Formula, Space group, Case, Theory, Remark, Result
Al₃Rh₂Fe, "P4/mmm, tetragonal", "neutral antisite Fe on the Rh sublattice, 24-atom cell", WC, -, electronic density of states near the Fermi level (within about 0.4 eV) 0.525 states/eV per atom; electron spin polarization in an energy window around E_F -34.95 %; net spin magnetic moment per cell 2.26 Bohr magnetons; largest on-site spin moment 1.419 Bohr magnetons
KRbSe₅, "Cm, monoclinic", "(010) slab, 8.4 Å film", DFT-LDA, -, electron affinity 3.27 eV
AuAg₂K₃As₂, "C2/m, monoclinic", -, DFT (PBEsol), -, longitudinal wave speed c_L in a polycrystal 2.864 km/s; v_t (polycrystal) 1.511 km/s; Debye temperature Θ_D from the average sound velocity 168.2 K
ZnPtRhHf, "I4̄m2, tetragonal", -, r2SCAN meta-GGA, -, unit-cell edge length a 4.143 Å; lattice constant c 7.242 Å
VP₄, "C2/c, monoclinic", "(001) slab, 5.4 Å film", PET-MAD-S 1.6 (machine-learned potential), -, surface energy σ 0.94 J m⁻²
Rh3Co7, Amm2, "(110) surface, 5.8 Å film", HSE06 hybrid DFT, -, magnetic moment 1.69 μB per atom
Al₆Cu₅Ni, "Cmmm, orthorhombic", "(010) slab, 12.3 Å film", r2SCAN meta-GGA, -, electronic density of states near the Fermi level (within about 0.2 eV) 0.217 states/eV per atom
CdI₃, "C2, monoclinic", "substitutional Cl impurity at the I site (site 2 of 4), 1 in 36", r2SCAN+D3(BJ), doubtful: it includes the strain energy of another functional's geometry, ΔE_sub 0.28 eV